First-principles data

| Crystal | Space group | Theory | Remark | Energy of mixing from WMoSe4 and WHfSe4 in the Cm structure [meV/atom] |
|---|---|---|---|---|
| W2HfMoSe8 | P1 | PET-OMat-S (machine-learned potential) | doubtful: it includes the strain energy of another functional's geometry | 2.536 |